GaAlN2 (No. 156) | DFT (r2SCAN) | rms deviation of nitrogen atoms from their equilibrium positions along one axis at 0 K: 4.8 pm | rms deviation of nitrogen atoms from their equilibrium positions along one axis at 300 K: 6.0 pm | rms deviation of aluminum atoms from their equilibrium positions along one axis at 0 K: 4.2 pm | rms deviation of aluminum atoms from their equilibrium positions along one axis at 300 K: 5.7 pm | rms deviation of gallium atoms from their equilibrium positions along one axis at 0 K: 3.5 pm | rms deviation of gallium atoms from their equilibrium positions along one axis at 300 K: 5.7 pm
Hf3TiO8 (P-1) | DFT (r2SCAN) | rms deviation of oxygen atoms from their equilibrium positions along one axis at 0 K: 5.3 pm | rms deviation of oxygen atoms from their equilibrium positions along one axis at 300 K: 7.2 pm | rms deviation of titanium atoms from their equilibrium positions along one axis at 0 K: 3.8 pm | rms deviation of titanium atoms from their equilibrium positions along one axis at 300 K: 6.3 pm | rms deviation of hafnium atoms from their equilibrium positions along one axis at 0 K: 2.6 pm | rms deviation of hafnium atoms from their equilibrium positions along one axis at 300 K: 5.3 pm
Ca3MoO6 (No. 148) | DFT (r2SCAN) | rms deviation of oxygen atoms from their equilibrium positions along one axis at 0 K: 5.7 pm | rms deviation of oxygen atoms from their equilibrium positions along one axis at 300 K: 9.4 pm | rms deviation of calcium atoms from their equilibrium positions along one axis at 0 K: 4.7 pm | rms deviation of calcium atoms from their equilibrium positions along one axis at 300 K: 8.8 pm | rms deviation of molybdenum atoms from their equilibrium positions along one axis at 0 K: 3.4 pm | rms deviation of molybdenum atoms from their equilibrium positions along one axis at 300 K: 7.8 pm
Ca2Ta2O7 (Fd-3m) | DFT (r2SCAN) | rms deviation of oxygen atoms from their equilibrium positions along one axis at 0 K: 5.6 pm | rms deviation of oxygen atoms from their equilibrium positions along one axis at 300 K: 7.9 pm | rms deviation of calcium atoms from their equilibrium positions along one axis at 0 K: 5.4 pm | rms deviation of calcium atoms from their equilibrium positions along one axis at 300 K: 10.1 pm | rms deviation of tantalum atoms from their equilibrium positions along one axis at 0 K: 2.7 pm | rms deviation of tantalum atoms from their equilibrium positions along one axis at 300 K: 5.8 pm
2H-MoTe2 (P63/mmc) | DFT (r2SCAN) | rms deviation of molybdenum atoms from their equilibrium positions along one axis at 0 K: 3.4 pm | rms deviation of molybdenum atoms from their equilibrium positions along one axis at 300 K: 7.6 pm | rms deviation of tellurium atoms from their equilibrium positions along one axis at 0 K: 3.5 pm | rms deviation of tellurium atoms from their equilibrium positions along one axis at 300 K: 8.2 pm
α-germanium monoselenide (No. 62) | DFT (r2SCAN) | rms deviation of germanium atoms from their equilibrium positions along one axis at 0 K: 4.9 pm | rms deviation of germanium atoms from their equilibrium positions along one axis at 300 K: 12.8 pm | rms deviation of selenium atoms from their equilibrium positions along one axis at 0 K: 4.6 pm | rms deviation of selenium atoms from their equilibrium positions along one axis at 300 K: 11.9 pm
Cu2SiSe3 (No. 9) | DFT (r2SCAN) | rms deviation of silicon atoms from their equilibrium positions along one axis at 0 K: 4.9 pm | rms deviation of silicon atoms from their equilibrium positions along one axis at 300 K: 9.1 pm | rms deviation of copper atoms from their equilibrium positions along one axis at 0 K: 5.4 pm | rms deviation of copper atoms from their equilibrium positions along one axis at 300 K: 13.0 pm | rms deviation of selenium atoms from their equilibrium positions along one axis at 0 K: 4.2 pm | rms deviation of selenium atoms from their equilibrium positions along one axis at 300 K: 9.7 pm
tetragonal LaVO4 (I41/amd) | DFT (r2SCAN) | rms deviation of oxygen atoms from their equilibrium positions along one axis at 0 K: 6.3 pm | rms deviation of oxygen atoms from their equilibrium positions along one axis at 300 K: 10.7 pm | rms deviation of vanadium atoms from their equilibrium positions along one axis at 0 K: 3.9 pm | rms deviation of vanadium atoms from their equilibrium positions along one axis at 300 K: 7.8 pm | rms deviation of lanthanum atoms from their equilibrium positions along one axis at 0 K: 3.3 pm | rms deviation of lanthanum atoms from their equilibrium positions along one axis at 300 K: 7.7 pm
Cu2ZnSiS4 (Pmn21) | DFT (r2SCAN) | rms deviation of silicon atoms from their equilibrium positions along one axis at 0 K: 4.7 pm | rms deviation of silicon atoms from their equilibrium positions along one axis at 300 K: 7.9 pm | rms deviation of sulfur atoms from their equilibrium positions along one axis at 0 K: 4.8 pm | rms deviation of sulfur atoms from their equilibrium positions along one axis at 300 K: 8.6 pm | rms deviation of copper atoms from their equilibrium positions along one axis at 0 K: 5.2 pm | rms deviation of copper atoms from their equilibrium positions along one axis at 300 K: 11.4 pm
aluminum tetraoxycarbide (Al4CO4) (No. 36) | DFT (r2SCAN) | rms deviation of carbon atoms from their equilibrium positions along one axis at 0 K: 5.0 pm | rms deviation of carbon atoms from their equilibrium positions along one axis at 300 K: 6.5 pm | rms deviation of oxygen atoms from their equilibrium positions along one axis at 0 K: 5.3 pm | rms deviation of oxygen atoms from their equilibrium positions along one axis at 300 K: 7.5 pm | rms deviation of aluminum atoms from their equilibrium positions along one axis at 0 K: 4.3 pm | rms deviation of aluminum atoms from their equilibrium positions along one axis at 300 K: 6.3 pm
SrZnAsO (No. 164) | DFT (r2SCAN) | rms deviation of strontium atoms from their equilibrium positions along one axis at 0 K: 4.0 pm | rms deviation of strontium atoms from their equilibrium positions along one axis at 300 K: 9.2 pm
Rb6Au2I3Br (No. 12) | DFT (r2SCAN) | rms deviation of bromine atoms from their equilibrium positions along one axis at 0 K: 5.9 pm | rms deviation of bromine atoms from their equilibrium positions along one axis at 300 K: 18.6 pm | rms deviation of rubidium atoms from their equilibrium positions along one axis at 0 K: 5.8 pm | rms deviation of rubidium atoms from their equilibrium positions along one axis at 300 K: 19.0 pm | rms deviation of iodine atoms from their equilibrium positions along one axis at 0 K: 5.4 pm | rms deviation of iodine atoms from their equilibrium positions along one axis at 300 K: 19.0 pm
Sr2BN2F (No. 62) | DFT (r2SCAN) | rms deviation of boron atoms from their equilibrium positions along one axis at 0 K: 5.9 pm | rms deviation of boron atoms from their equilibrium positions along one axis at 300 K: 9.1 pm | rms deviation of nitrogen atoms from their equilibrium positions along one axis at 0 K: 6.5 pm | rms deviation of nitrogen atoms from their equilibrium positions along one axis at 300 K: 11.0 pm | rms deviation of fluorine atoms from their equilibrium positions along one axis at 0 K: 6.4 pm | rms deviation of fluorine atoms from their equilibrium positions along one axis at 300 K: 10.7 pm
NaSmTe2 (R-3m) | DFT (r2SCAN) | rms deviation of sodium atoms from their equilibrium positions along one axis at 0 K: 7.8 pm | rms deviation of sodium atoms from their equilibrium positions along one axis at 300 K: 15.9 pm | rms deviation of tellurium atoms from their equilibrium positions along one axis at 0 K: 4.1 pm | rms deviation of tellurium atoms from their equilibrium positions along one axis at 300 K: 10.9 pm | rms deviation of samarium atoms from their equilibrium positions along one axis at 0 K: 3.9 pm | rms deviation of samarium atoms from their equilibrium positions along one axis at 300 K: 11.1 pm
CsErCdTe3 (No. 63) | DFT (r2SCAN) | rms deviation of cadmium atoms from their equilibrium positions along one axis at 0 K: 4.6 pm | rms deviation of cadmium atoms from their equilibrium positions along one axis at 300 K: 13.5 pm | rms deviation of tellurium atoms from their equilibrium positions along one axis at 0 K: 4.1 pm | rms deviation of tellurium atoms from their equilibrium positions along one axis at 300 K: 12.0 pm | rms deviation of cesium atoms from their equilibrium positions along one axis at 0 K: 5.1 pm | rms deviation of cesium atoms from their equilibrium positions along one axis at 300 K: 16.2 pm
PbTi2O5 (No. 59) | DFT (r2SCAN) | rms deviation of oxygen atoms from their equilibrium positions along one axis at 0 K: 6.1 pm | rms deviation of oxygen atoms from their equilibrium positions along one axis at 300 K: 10.1 pm | rms deviation of titanium atoms from their equilibrium positions along one axis at 0 K: 3.9 pm | rms deviation of titanium atoms from their equilibrium positions along one axis at 300 K: 7.7 pm | rms deviation of lead atoms from their equilibrium positions along one axis at 0 K: 3.7 pm | rms deviation of lead atoms from their equilibrium positions along one axis at 300 K: 10.7 pm